Simulation summary

compound  symmetry  functional  result
tetragonal Nb14MoIr  P4/mmm  DFT (r2SCAN)  resistivity times mean free path along worst axis 7.20 ×10⁻¹⁶ Ω m²
tetragonal TaCu2Zn3  P4/mmm  DFT (r2SCAN)  mean Bader charge (Ta) 0.56 e; mean Bader charge (Cu) -0.18 e; mean Bader charge (Zn) -0.07 e